{"formula": "ZnSiP2", "sg": "P4/mmm, No. 123", "xc": "DFT (LDA)", "mean density of states in a window of roughly ±0.2 eV centred on EF [states/eV per atom]": 0.396}
{"formula": "Ni2SeO", "sg": "P4/mmm, No. 123", "case": "under an applied pressure of 7.5 GPa", "xc": "DFT-PBEsol", "(V − V0)/V0 [%]": -4.370}